Simulation summary

Q: What does r2SCAN+SOC give for MnPt₅Ag₂ in I4/mmm, No. 139?
A: The local orbital moment on Mn for spin quantisation along the c axis is 0.024 μ_B, the orbital moment of Mn for a-axis magnetisation is 0.027 μ_B and the orbital moment of Ag for a-axis magnetisation is -0.002 μ_B.

Task: estimate the r2SCAN+SOC result for Cr₃RhIr₄ in I4/mmm, No. 139.
Answer: local orbital moment on Ir for spin quantisation along the c axis 0.054 μ_B and orbital moment of Ir for a-axis magnetisation 0.046 μ_B